clean Ru(0001) surface, reaction [C2H3O2]* + Ru(tmm)(CO)3 → [C2H3O2]Ru(tmm)(CO)2* + CO (Ru(tmm)(CO)3 = tricarbonyl(trimethylenemethane)ruthenium) at a full inhibitor layer of acetic acid (bound by AcOH → C2H3O2* + ½ H2; 7.6 per nm²), 1.57 nm² cell, gas at 10 Pa; transition-state theory on optB88-vdW//r2SCAN+rVV10 (remark: not checked against measurements; an unconfirmed saddle; with estimated vibrations); common logarithm of the net per-site reaction rate in s⁻¹ at 150 °C, competition from other reactions ignored -22.3; common logarithm of the net per-site reaction rate in s⁻¹ at 250 °C, competition from other reactions ignored -18.3; common logarithm of the net per-site reaction rate in s⁻¹ at 350 °C, competition from other reactions ignored -15.5